Calculated properties

Within LAK, Ge2MgY2 (space group P4/mbm, tetragonal) (r2SCAN lattice parameters and atomic positions) is found to have an average Fermi velocity of 5.42 ×10⁵ m/s.

Within r²SCAN, rhodium diselenide (space group Pnma, orthorhombic) (r2SCAN-optimized geometry with lattice parameters b < c < a) (remark: it has a gap, or nearly one, in some functional, so may be no metal) is found to have an average Fermi velocity of 1.74 ×10⁵ m/s.

Within PBEsol, AgIn3Zr5 (space group P6_3/mcm, hexagonal) (r2SCAN lattice parameters and atomic positions) is found to have an average Fermi velocity of 2.64 ×10⁵ m/s.

Within r²SCAN+SOC, Au4In2K (space group I4/mcm, tetragonal) (r2SCAN lattice parameters and atomic positions) is found to have an average Fermi velocity of 9.24 ×10⁵ m/s.

Al2MgSi2 (space group P-3m1, trigonal) (r2SCAN lattice parameters and atomic positions) was studied in PBEsol, where its average Fermi velocity equals 5.65 ×10⁵ m/s.

In4PbBi3 (space group I4/mcm) (r2SCAN structure) was studied in HSE06 (remark: without dispersion, so weakly bound layers or chains may lie too far apart), where its average Fermi velocity equals 7.50 ×10⁵ m/s.

Nb4B3C2 (space group Cmcm) (r2SCAN structure, axes c < a < b) was studied in r²SCAN, where its average Fermi velocity equals 5.81 ×10⁵ m/s.

Within r²SCAN+SOC, NaCl-type yttrium bismuthide (r2SCAN lattice parameters and atomic positions) (remark: without dispersion, so weakly bound layers or chains may lie too far apart) is found to have an average Fermi velocity of 7.28 ×10⁵ m/s.

delta-Al3Ni2 (r2SCAN lattice parameters and atomic positions) was studied in LAK, where its average Fermi velocity equals 8.40 ×10⁵ m/s.

Pt3Ta (space group Pmmn, orthorhombic) (r2SCAN-relaxed structure, a < c < b) was studied in PBEsol, where its average Fermi velocity equals 4.17 ×10⁵ m/s.

La2Ni2In (space group P4/mbm) (r2SCAN structure) was studied in r²SCAN+SOC, where its average Fermi velocity equals 4.10 ×10⁵ m/s.

Within PBEsol, MgGa2 (space group Pbam) (r2SCAN structure, axes c < a < b) is found to have an average Fermi velocity of 8.11 ×10⁵ m/s.

Within LAK, Hf2Pt3 (space group I4/mmm, tetragonal) (r2SCAN lattice parameters and atomic positions) (remark: the lattice has imaginary phonons at 295 K in one or more functionals) is found to have an average Fermi velocity of 6.68 ×10⁵ m/s.

Within PBEsol, Cu2GaSr (space group R-3m, rhombohedral) (r2SCAN lattice parameters and atomic positions) is found to have an average Fermi velocity of 8.29 ×10⁵ m/s.

Within r²SCAN, Al2Pd5Y (space group I4/mmm, tetragonal) (r2SCAN lattice parameters and atomic positions) is found to have an average Fermi velocity of 7.06 ×10⁵ m/s.

Within r²SCAN+SOC, PdSiSr (space group P2_13, cubic) (r2SCAN lattice parameters and atomic positions) is found to have an average Fermi velocity of 5.46 ×10⁵ m/s.